DFT results

- CdPo (cadmium polonide) (F-43m): HSE06 + spin-orbit coupling 300 K conductivity-to-relaxation-time ratio (undoped) 0.59 ×10¹⁸ per Ω m s, 600 K conductivity-to-relaxation-time ratio (undoped) 1.6 ×10¹⁸ per Ω m s, 900 K conductivity-to-relaxation-time ratio (undoped) 2.8 ×10¹⁸ per Ω m s
- Ca2BiSbO6 (R3): DFT (r2SCAN) calcium phonon band centre 223 cm-1, bismuth phonon band centre 105 cm-1, antimony phonon band centre 230 cm-1, oxygen phonon band centre 384 cm-1